Computed values

r2SCAN predicts that a Sc5SbTe4(10-11) slab in #166 has a surface energy σ of 0.77 J m⁻². r2SCAN predicts that the (0001) surface of CuHf4N3 in R-3m has a surface energy σ of 1.95 J m⁻². r2SCAN gives a NiTaO4(100) slab in #109 a surface energy σ of 0.85 J m⁻². r2SCAN predicts that the (112) surface of Tl24PbHg7Br40 in I-4m2 (remark: perhaps lowered by a distortion) has a surface energy σ of 0.12 J m⁻². r2SCAN predicts that an AgSn2As3(13-1) slab in #9 has a surface energy σ of 0.57 J m⁻². r2SCAN gives a MnFeB(001) slab in #12 a surface energy σ of 2.33 J m⁻². r2SCAN gives a CsAgCO3(001) slab in #73 a surface energy σ of 0.11 J m⁻². r2SCAN predicts that a CaZnGe(0001) slab in #194 has a surface energy σ of 0.97 J m⁻². r2SCAN gives a Cr4Al13Si4(111) slab in #216 a surface energy σ of 1.48 J m⁻². r2SCAN predicts that a MgGaAl(116) slab in #141 has a surface energy σ of 0.63 J m⁻². r2SCAN gives a NiZnGa(112) slab in #131 (spin polarization neglected) a surface energy σ of 1.43 J m⁻². r2SCAN gives a La24In7AlO48(021) slab in #8 a surface energy σ of 0.81 J m⁻². r2SCAN+rVV10 gives a Sc5Ga2Sb(112) slab in #63 a surface energy σ of 1.43 J m⁻². r2SCAN+rVV10 gives a Sb4S3(0001) slab in #166 a surface energy σ of 0.18 J m⁻². r2SCAN gives a ZrNb5C4(001) slab in #12 a surface energy σ of 2.72 J m⁻². r2SCAN gives a TcPdAl2(211) slab in #123 a surface energy σ of 2.31 J m⁻². r2SCAN+rVV10 gives the (111) surface of Nb3Au in Pm-3n a surface energy σ of 2.58 J m⁻². RPBE gives a Ni4B3(11-2) slab in #15 (spin polarization neglected) a surface energy σ of 1.69 J m⁻². r2SCAN gives a SrPt4Si4(310) slab in #97 a surface energy σ of 1.15 J m⁻². r2SCAN+rVV10 predicts that a Hf2Ag(112) slab in #140 has a surface energy σ of 1.79 J m⁻². r2SCAN predicts that a SrPdIn2(170) slab in #63 has a surface energy σ of 0.73 J m⁻². r2SCAN gives an Ag2CdSiO4(301) slab in #82 a surface energy σ of 0.70 J m⁻². r2SCAN gives a Mg15NiS16(310) slab in #229 a surface energy σ of 0.69 J m⁻². r2SCAN predicts that the (110) surface of ZrCuSiP in P4/nmm has a surface energy σ of 1.70 J m⁻². r2SCAN+rVV10 predicts that the (21-31) surface of Gd3Au2In3 in P-62m has a surface energy σ of 1.26 J m⁻². r2SCAN gives a ScPd5(30-31) slab in #191 (remark: perhaps lowered by a distortion) a surface energy σ of 1.00 J m⁻². PBEsol predicts that a CaPtGe(201) slab in #62 has a surface energy σ of 1.07 J m⁻². r2SCAN+rVV10 gives a Bi3AsTe2(001) slab in #15 a surface energy σ of 0.28 J m⁻². r2SCAN predicts that a Hf2Ge(11-21) slab in #189 has a surface energy σ of 1.95 J m⁻². r2SCAN predicts that the (221) surface of SrMg4Sn2 in P42/mnm has a surface energy σ of 0.66 J m⁻². r2SCAN gives an Y2Pt3Cu(02-21) slab in #166 a surface energy σ of 1.59 J m⁻². r2SCAN gives the (40-3) surface of Hf4Cd2O in C2/m a surface energy σ of 1.50 J m⁻².